Computed values

Formula & Symmetry & System & Functional & Computed bandgap energy [eV] \\
\hline
LuScTa2O8 & I-4m2 & - & M06-SX & 6.28 \\
ScIn3O6 & No. 146 & same cell size and shape as YIn3O6 & DFT-HSE06 & 3.31 \\